Calculated properties

TaVAl6 (Cmmm), -2% biaxial strain in the (010) plane by r2SCAN -> DOS within ~0.4 eV of EF 0.191 states/eV per atom, average in-plane stress (tensile positive) -7.805 GPa